Simulation summary

## beta-Ca₂(SO₄)₂·H₂O
DFT-r2SCAN results
ΔHf: -2.10 eV per atom

## Sr2Cu2O5 (space group Ima2)
DFT-r2SCAN results
ΔHf: -1.71 eV per atom

## V₅Se₈ (space group C2/m)
DFT-r2SCAN results
ΔHf: -0.98 eV per atom

## RbNaGa2H8 (space group R-3)
DFT-r2SCAN results
ΔHf: -0.21 eV per atom

## AsF₃ (space group Pna2₁)
r2SCAN+rVV10 results
ΔHf: -2.30 eV per atom

## LiZnPO4·H2O (space group Pna21)
DFT-r2SCAN results
ΔHf: -1.94 eV per atom

## Pb₂MgTeO₈ (space group Cmmm)
DFT-r2SCAN results
ΔHf: -1.34 eV per atom

## Ti₁₆C₅N₃ (space group Cm)
DFT-r2SCAN results
ΔHf: -0.99 eV per atom